DFT results

## monoclinic ordered NiCoSi0.75Ge0.25 [No. 6]
hybrid DFT (HSE06) results
density of states within about 0.4 eV of the Fermi energy: 0.445 states/eV per atom

## orthorhombic Sr5Ca(010) [No. 59], 12.5 Å film
DFT (PBEsol) results
workfunction: 2.55 eV

## orthorhombic Sc2Co2Zn(100) [No. 71], 9.8 Å film
PET-OMat-S (machine-learned potential) results
surface formation energy: 1.54 J/m2

## tetragonal Be12Pd [No. 139], H_i⁰ defect, 52-atom cell, Be-rich
vdW-DF-cx results
remark: doubtful: it includes the strain energy of another functional's geometry
defect formation energy: 1.15 eV

## orthorhombic TlGeI3(010) [No. 62], 4.3 Å film
hybrid DFT (HSE06) results
electron affinity: 2.95 eV

## triclinic ordered Mg0.25Cd0.125Hg0.625Se0.25Te0.75 [No. 1]
DFT (r2SCAN) results
density ρ: 6.467 g cm⁻³
mean nearest-neighbour distance: 2.744 Å
lattice parameter along the a axis: 8.735 Å
unit-cell parameter b: 8.744 Å
cell parameter along the c axis: 9.087 Å
average distance d_avg from Cd to the 4 nearest atoms: 2.781 Å

## rhombohedral VMoF6(10-10) [No. 148], 4.5 Å film
r2SCAN+rVV10 results
electron affinity: 5.84 eV

## hexagonal SrAuP [No. 187]
r2SCAN+SOC results
computed E_gap: 0.00 eV

## clinohedrite (CaH2ZnSiO5)
TASK results
computed largest gap near EF: 5.798 eV
computed occupied-unoccupied gap: 5.798 eV

## A15 Cr3Ge, Mn_Ge defect, 1 in 8
SevenNet-l3i5 (machine-learned potential) results
substitutional energy: 0.56 eV

## tetragonal YRh2Sn [No. 139], In_Sn defect, 1 in 8
hybrid DFT (HSE06) results
remark: doubtful: it includes the strain energy of another functional's geometry
substitutional energy: 0.13 eV

## 2H-YCuO2 [No. 194], As_O defect, 1 in 16
DFT (r2SCAN) results
lattice parameter along the a axis: 3.542 Å
cell parameter along the c axis: 11.37 Å
average distance from the impurity site to its closest neighbour: 2.253 Å
volume change per atom: 0.547 %

## monoclinic LaBrI2(110) [No. 11], 11.6 Å film
vdW-DF2 results
remark: doubtful: it includes the strain energy of another functional's geometry
surface formation energy: 0.23 J/m2

## monoclinic ordered InTe0.5Se0.5 [No. 8]
MGGAC results
computed E_gap: 1.49 eV

## SrPdP [I41md], (100) surface, 8.4 Å film
DFT (PBEsol) results
surface formation energy: 1.09 J/m2

## monoclinic CaIrO4 [No. 14]
hybrid DFT (HSE06) results
computed E_gap: 0.00 eV

## tetragonal Sr2CuCrO3S(100) [No. 129], 7.7 Å film
DFT (PBEsol) results
magnetization M: 0.38 μB/atom

## L21 UNi2In(110), 4.5 Å film
DFT (PBEsol) results
workfunction: 3.22 eV

## SnSSe [I212121], As substituting for Se, 25% As
LAK results
total magnetization of the cell: 1 μB
maximum site-projected spin moment: 0.410 μB

## Zn-kapellasite (H6Cu3ZnO6Cl2)
BEEF-vdW results
computed occupied-unoccupied gap: 0.425 eV

## orthorhombic In2GaAl3Sb6 [No. 25], V_In⁰ defect, 48-atom cell
mTASK results
computed largest gap near EF: 1.106 eV
computed occupied-unoccupied gap: 0.000 eV

## tetragonal PbO, Ru_Pb defect, 1 in 16
hybrid DFT (HSE06) results
computed occupied-unoccupied gap: 0.910 eV
total magnetization of the cell: 2 μB

## Nb3Ni [Pm-3n], Co substituting for Ni, 1 in 8
rev-vdW-DF2 results
density of states within about 0.4 eV of the Fermi energy: 1.142 states/eV per atom

## tetragonal SrTiNiAs2(100) [No. 119], 5.9 Å film
HSEsol results
workfunction: 3.88 eV

## HfZrMoN3 [P-6m2], neutral Mo vacancy, 48-atom cell, from the pure elements
MS-B86bl results
remark: doubtful: it includes the strain energy of another functional's geometry
defect formation energy: -0.02 eV

## orthorhombic Zr2Ru3PdSi3(010) [No. 38], 21.7 Å film
r2SCAN+D3(BJ) results
density of states within about 0.2 eV of the Fermi energy: 0.526 states/eV per atom

## tetragonal ScAg2GaS4 [No. 82]
DFT (r2SCAN) results
lattice parameter along the a axis: 5.736 Å
cell parameter along the c axis: 11.11 Å

## tetragonal NbPd8(100) [No. 139], 4.1 Å film
DFT (r2SCAN) results
density of states within about 0.2 eV of the Fermi energy: 1.217 states/eV per atom

## hexagonal Sc2SnN(11-20) [No. 194], 8.2 Å film
r2SCAN+SOC results
remark: doubtful: it includes the strain energy of another functional's geometry
surface formation energy: 1.51 J/m2

## tetragonal Sc2BiO [No. 129]
DFT (r2SCAN) results
lattice parameter along the a axis: 4.223 Å
cell parameter along the c axis: 8.411 Å

## tetragonal La6AgGa(100) [No. 139], 8.0 Å film
HSEsol results
remark: doubtful: it includes the strain energy of another functional's geometry
surface formation energy: 0.78 J/m2

## Zn4SSeTe2 [I-4], Sb substituting for Se, 1 in 4
DFT (PBEsol) results
computed largest gap near EF: 0.786 eV
computed occupied-unoccupied gap: 0.000 eV